crystal & space group & system & method & remark & result & measured \\
\hline
Ag2HgSiS4 & Pmn21 & -4.5% biaxial strain in the (001) plane & hybrid DFT (HSE06) & - & strong-absorption onset (α = 10 μm⁻¹) 3.207 eV; power reflection coefficient at 589 nm 20.09 %; refractive index at 589 nm 2.624; absorption index k at 589 nm 0.038; refractive index at 193 nm 2.407; absorption index k at 193 nm 1.311 & - \\
Hf2SnS4Se2 & P3m1 & - & r²SCANh & - & strong-absorption onset (α = 10 μm⁻¹) 2.643 eV; power reflection coefficient at 589 nm 27.12 %; refractive index at 589 nm 3.173; absorption index k at 589 nm 0.005; refractive index at 193 nm 2.502; absorption index k at 193 nm 1.709 & - \\
POCl3 & Pmn21 & at 3 GPa & HSE06+D3 & - & strong-absorption onset (α = 10 μm⁻¹) 7.144 eV; power reflection coefficient at 589 nm 6.751 %; refractive index at 589 nm 1.702; absorption index k at 589 nm 0.000; refractive index at 193 nm 2.043; absorption index k at 193 nm 0.015 & - \\
Kr & Fm-3m & - & HSE12+SOC & - & strong-absorption onset (α = 10 μm⁻¹) 9.341 eV; power reflection coefficient at 589 nm 3.075 %; refractive index at 589 nm 1.425; absorption index k at 589 nm 0.000; refractive index at 193 nm 1.514; absorption index k at 193 nm 0.000 & Kr (solid, Fm-3m): refractive index 1.346 (at 546.1 nm, solid at the triple point) \\
Li2CuPS4 & I-42m & - & DSH & - & strong-absorption onset (α = 10 μm⁻¹) 3.785 eV; power reflection coefficient at 589 nm 17.33 %; refractive index at 589 nm 2.426; absorption index k at 589 nm 0.000; refractive index at 193 nm 2.415; absorption index k at 193 nm 0.879 & - \\
diantimony trisulfide & Fddd & - & hybrid DFT (HSE06) & - & strong-absorption onset (α = 10 μm⁻¹) 1.218 eV; power reflection coefficient at 589 nm 35.97 %; refractive index at 589 nm 3.558; absorption index k at 589 nm 1.206; refractive index at 193 nm 1.010; absorption index k at 193 nm 2.011 & Sb2S3 (amorphous): refractive index 3.148 (at 633 nm, ellipsometry) \\
magnesium aluminium oxide spinel & Fd-3m & -0.75% uniaxial strain along [111] & r²SCAN-L & doubtful: the k-mesh, or the interpolation on it, may be too coarse & strong-absorption onset (α = 10 μm⁻¹) 6.333 eV & - \\
Zn5HgS6 & P1 & - & DFT (r2SCAN) & - & strong-absorption onset (α = 10 μm⁻¹) 2.925 eV; power reflection coefficient at 589 nm 25.94 %; refractive index at 589 nm 3.074; absorption index k at 589 nm 0.077; refractive index at 193 nm 2.139; absorption index k at 193 nm 2.059 & - \\
BeZn3TeS3 & Amm2 & - & BEEF-vdW & - & strong-absorption onset (α = 10 μm⁻¹) 3.242 eV; power reflection coefficient at 589 nm 22.29 %; refractive index at 589 nm 2.786; absorption index k at 589 nm 0.077; refractive index at 193 nm 2.027; absorption index k at 193 nm 2.156 & - \\
MgLa2ZrO6 & R-3 & +1% biaxial strain in the (0001) plane & M06-HF & - & strong-absorption onset (α = 10 μm⁻¹) 13.35 eV; power reflection coefficient at 589 nm 6.633 %; refractive index at 589 nm 1.694; absorption index k at 589 nm 0.000; refractive index at 193 nm 1.763; absorption index k at 193 nm 0.000 & - \\
SiSSe & P21/c & -2% uniaxial strain along [001] & r²SCAN+D3(BJ) & - & strong-absorption onset (α = 10 μm⁻¹) 3.804 eV; power reflection coefficient at 589 nm 17.94 %; refractive index at 589 nm 2.469; absorption index k at 589 nm 0.000; refractive index at 193 nm 2.513; absorption index k at 193 nm 1.637 & - \\
BaBPO5 & P3221 & - & DFT (PBEsol) & - & strong-absorption onset (α = 10 μm⁻¹) 6.967 eV; power reflection coefficient at 589 nm 7.756 %; refractive index at 589 nm 1.772; absorption index k at 589 nm 0.000; refractive index at 193 nm 2.115; absorption index k at 193 nm 0.009 & - \\
Cs2H2SSe & P-1 & - & revPBE0 & - & strong-absorption onset (α = 10 μm⁻¹) 5.454 eV; power reflection coefficient at 589 nm 6.425 %; refractive index at 589 nm 1.679; absorption index k at 589 nm 0.000; refractive index at 193 nm 2.006; absorption index k at 193 nm 0.420 & - \\
MgMoN2 & P63/mmc & +4.5% shear strain between [11-20] and [0001] & DFT (PBEsol) & - & strong-absorption onset (α = 10 μm⁻¹) 2.131 eV; power reflection coefficient at 589 nm 39.97 %; refractive index at 589 nm 4.397; absorption index k at 589 nm 0.413; refractive index at 193 nm 2.483; absorption index k at 193 nm 2.062 & - \\
Pb4ZnSeTe4 & I4/mmm & - & hybrid DFT (HSE06) & - & strong-absorption onset (α = 10 μm⁻¹) 1.577 eV; power reflection coefficient at 589 nm 55.89 %; refractive index at 589 nm 5.750; absorption index k at 589 nm 2.564; refractive index at 193 nm 1.151; absorption index k at 193 nm 1.366 & - \\
silver gallate & Pna21 & - & DFT (r2SCAN) & - & strong-absorption onset (α = 10 μm⁻¹) 3.276 eV; power reflection coefficient at 589 nm 13.09 %; refractive index at 589 nm 2.097; absorption index k at 589 nm 0.247; refractive index at 193 nm 1.931; absorption index k at 193 nm 0.703 & - \\